DFT-LDA run on Al4Se3Po2 [No. 12] finished: formation energy = -0.4 eV/atom
PET-OMAD-S (machine-learned potential) run on InAlPAs [No. 25] finished: formation energy = -0.3 eV/atom
DFT-LDA run on BaNiAs2 [No. 63] (remark: doubtful: it includes the strain energy of another functional's geometry) finished: formation energy = -0.8 eV/atom
vdW-DF-cx run on PbSnSeTe [No. 11] finished: formation energy = -0.4 eV/atom
PET-OMAD-S+D3(BJ) (machine-learned potential) run on LiGaSSe [No. 24] finished: formation energy = -1.0 eV/atom
hybrid DFT (HSE06) run on Al3In2As5 [No. 44] finished: formation energy = -0.5 eV/atom
PET-OMat-S (machine-learned potential) run on Ca2PdPtGa4Sn2 [No. 38] finished: formation energy = -0.6 eV/atom
N12 run on Sc2AlGaW2O12 [No. 147] finished: formation energy = -2.5 eV/atom
r²SCAN+SOC run on Ca3Zn3BiP2H3 [No. 146] finished: formation energy = -0.7 eV/atom
DFT (r2SCAN) run on K3VO4 [No. 44] finished: formation energy = -2.3 eV/atom
DFT (PBEsol) run on InGa3TlSb5 [No. 160] finished: formation energy = 0.0 eV/atom
DFT-LDA run on Sc2IrNi3 [No. 166] finished: formation energy = -0.7 eV/atom
PET-OMAD-S+D3(BJ) (machine-learned potential) run on In2GaAl3Sb6 [No. 115] finished: formation energy = 0.0 eV/atom
MACE-MPA-0 (machine-learned potential) run on Al4PAsSb2 [I-42m] finished: formation energy = -0.3 eV/atom
optB86b-vdW run on W4Si3Ge [No. 12] (remark: doubtful: it includes the strain energy of another functional's geometry) finished: formation energy = 0.1 eV/atom
vdW-DF2 run on Mg3PBr3 [No. 6] finished: formation energy = -1.5 eV/atom